At the RPBE level, diffusion of aluminum along the Σ3 (111)[1-10] symmetrical tilt grain boundary in face-centered cubic rhodium (remark: the same calculation in r2SCAN missed its lab check) shows a solute segregation energy from the preferred site in bulk rhodium (negative for binding) of -0.07 eV. According to RPBE, interfacial diffusion of Cl at the Rh(111)/β-Si3N4(0001) coincidence interface (near-coincidence 25:3 cell, rotated through 30°, Si3N4 layer under 2% and 2% in-plane strain) (remark: the same calculation in r2SCAN missed its lab check; an idealized interface) has a solute segregation energy from the preferred site in bulk rhodium (negative for binding) of -2.29 eV. According to DFT-r2SCAN, migration of copper in the plane of the coincidence interface between Rh(111) and the Ti-terminated (111) face of TiN (near-coincidence 16:13 cell, rotated through 13.9°, TiN layer under -0.4% and -0.4% in-plane strain) (remark: this method missed its lab check; an idealized interface; metastable, as the host can rebuild around the defect) has a solute segregation energy from the preferred site in bulk rhodium (negative for binding) of -0.20 eV. According to RPBE, interfacial diffusion of Y at the Rh(111)/α-Al2O3(0001) coincidence interface with Al termination (near-coincidence 3:1 cell, rotated through 30°, Al2O3 layer under -2.2% and -2.2% in-plane strain) (remark: the same calculation in r2SCAN missed its lab check; an idealized interface; the cell's two interfaces act on each other across the thin layer) has a solute segregation energy from the preferred site in bulk rhodium (negative for binding) of -2.05 eV.